Crystal, Space group, System, Method, Remark, Electron effective mass [mₑ], lab value
MgCdW₂O₈, "P2, no. 3", uniaxial strain ∥ [001]: +1.2%, r2SCAN meta-GGA, doubtful, 3.08, -
GaAl₂Sb₃, "I4̄m2, no. 119", uniaxial strain ∥ [001]: -1%, DFT (PBEsol), -, 0.08, -
YNbO₄, "P4̄m2, no. 115", under 4 GPa pressure, revTPSS, doubtful, 0.58, -
ordered Sc₀.₇₅In₀.₂₅N, "C2/m, no. 12", -, revPBE, -, 0.48, -
Zn₄Ta₂O₉, "P3̄c1, no. 165", "ε_biax = -1.5% in the (0001) plane, all other strains zero", r2SCAN meta-GGA, -, 0.60, -
PbSc₂Te₄, "R3̄m, no. 166", -, DFT-LDA, -, 0.82, -
ScAl3N4, P3m1, at 16 GPa, DFT (PBEsol), -, 0.84, -
ordered Hf₀.₇₅Zr₀.₂₅S₂, "Pmm2, no. 25", -, DFT (PBE), -, 0.48, -
SnO₂, "P6₂22, no. 180", -, DFT (PBEsol), -, 0.36, SnO2 (P42/mnm): electron mass = 0.3 m_e (density-of-states)
3R-GaSe, -, -, optB88-vdW, -, 0.09, "GaSe (hexagonal, P63/mmc): electron mass = 0.5 m_e (in the basal plane)"
ZrSiO₄, "P2₁, no. 4", -, DFT (PBEsol), -, 1.25, -
ScN, "P6₃/mmc, no. 194", -0.75% (0001) biaxial strain, optB88-vdW, -, 0.37, -
In₃GaSe₃S, "P3m1, no. 156", "ε_biax = -2.4% in the (0001) plane, all other strains zero", PBE+D3(BJ), -, 0.11, -
PbZrO₂Se, "P4mm, no. 99", -2% (100) biaxial strain, DFT-LDA, -, 0.60, -
ordered MoSe₀.₅S₁.₅, -, freestanding sheet, GFN1-xTB (tight binding), -, 0.55, -
Pb₃ZrTi₂O₉, "Cmmm, no. 65", -, DFT (PBEsol), -, 0.68, -